CdO, (10-10)-oriented slab, thickness ~13 Å, Te replacing the outermost O atoms
functional: GGA-PBEsol
remark: doubtful
E_vac − EF: 4.24 eV

AuNi5Te8 [I-4m2], neutral Ni vacancy (6-fold site), 28-atom cell
functional: r²SCAN
average outward displacement of the defect's nearest neighbors: -0.011 angstrom
max. displacement of host atoms: 0.122 angstrom

monoclinic Cs2PaF7(001) surface [C2/c, monoclinic], 7.0-Å-thick slab
functional: r²SCAN
surface energy: 0.19 J m-2

rhombohedral ordered In0.375Ga0.625P0.75As0.25 [R3m, rhombohedral], neutral point defect V_In (site 2 of 3), simulation box of 48 atoms
functional: MS-PBEl
remark: doubtful
net spin magnetisation per cell: 1 μB

Y2Pd6P3 [P31m], neutral P interstitial, 33-atom cell
functional: GGA-PBEsol
density of electronic states g(E) within roughly 0.4 eV on either side of the Fermi level: 0.418 states/eV per atom

monoclinic Ca2Al3Si4 [P21, monoclinic], point defect La_Ca (site 1 of 2), substitution level 1/8
functional: LDA
remark: doubtful: it includes the strain energy of another functional's geometry
substitutional energy: -0.47 eV

cubic BaSi2 [P4332, cubic], point defect Eu_Ba, substitution level 1/8
functional: HISS
theoretical maximum gap around the Fermi energy: 0.528 eV
theoretical energy of the lowest unoccupied state relative to the highest occupied state: 0.528 eV
net spin magnetisation per cell: 7 μB
largest single-site spin moment (m_max): 7.003 μB
experimental value: undoped BaSi2 (phase not stated): band gap = 1.3 eV (indirect, approximate)

Cs3CdCl5 [I4/mcm], Li substituting for Cd, 1 in 4
functional: r²SCAN+D3(BJ)-ATM
net spin magnetisation per cell: 1 μB
largest single-site spin moment (m_max): 0.145 μB

AuGa, (10-10)-oriented slab, thickness ~10 Å, Si replacing the outermost Ga atoms
functional: LDA
remark: doubtful
density of electronic states g(E) within roughly 0.2 eV on either side of the Fermi level: 0.345 states/eV per atom

monoclinic Au2GaTe3(010) surface [Cc, monoclinic], 13.1-Å-thick slab
functional: PET-OMAD-S (machine-learned potential)
surface energy: 0.26 J m-2

tetragonal Sr2Ag(101) surface [I4/mcm, tetragonal], 15.8-Å-thick slab
functional: GGA-PBEsol
E_vac − EF: 2.60 eV

AlOCl [Pca21]
functional: r²SCAN+rVV10
directionally averaged hole effective mass (harmonic mean): 1.577 m₀

cubic Nb2Ru6B [Fm-3m, cubic], point defect W_Nb, substitution level 1/8
functional: GGA-PBEsol
remark: doubtful: the average over energy may be far from the value at the Fermi level itself, and can even change the other way
density of electronic states g(E) within roughly 0.4 eV on either side of the Fermi level: 0.685 states/eV per atom

monoclinic ordered In0.75Ga0.25Se0.75S0.25 [Pm, monoclinic], atomically thin sheet, 1-layer-thick film
functional: SevenNet-l3i5+D3(BJ) (machine-learned potential)
energy of cleavage: 0.27 J m-2

monoclinic InVO4 [C2/m, monoclinic], point defect S_O (site 1 of 5), substitution level 1/32
functional: r²SCAN+rVV10
substitutional energy: 3.48 eV

C15 YbNi2, neutral point defect Ni_Yb, 24-atom supercell, Yb-rich conditions
functional: AM05
remark: doubtful: it includes the strain energy of another functional's geometry
defect formation enthalpy ΔHf: 2.63 eV

cubic NaPbIrH6 [F-43m, cubic], point defect Pt_Ir, substitution level 1/4
functional: r²SCAN+rVV10
theoretical maximum gap around the Fermi energy: 2.001 eV
theoretical energy of the lowest unoccupied state relative to the highest occupied state: 0.000 eV

Ta4SnC2P [P-6m2]
functional: PET-MAD-S 1.6 (machine-learned potential)
ΔHf: -0.66 eV per atom

monoclinic Hf15B3C2N10 [C2/m, monoclinic], dopants close together
functional: r²SCAN+SOC
remark: doubtful: it includes the strain energy of another functional's geometry
pair association energy (negative favors association): 0.079 eV

TaPt2 [Immm], (010) surface, 9.8 Å film
functional: MVS
theoretical energy gap: 0.00 eV

NiSe6F2 [C2/m]
functional: N12-SX
theoretical energy gap: 1.94 eV

orthorhombic Y4CoCu3 [Pmm2, orthorhombic]
functional: GGA-PBEsol
density of electronic states g(E) within roughly 0.4 eV on either side of the Fermi level: 0.829 states/eV per atom

4Hb-TaS2, point defect Rh_Ta (site 1 of 2), substitution level 1/12
functional: HSE06+D3(BJ)
remark: doubtful: the cells may differ in a second way, such as a distortion that only some of them made, so their differences needn't come from the stated change
substitutional energy: 1.64 eV

tetragonal Li2BaAs2(100) surface [I4/mmm, tetragonal], 11.2-Å-thick slab
functional: TM
E_vac − E_CBM: 2.36 eV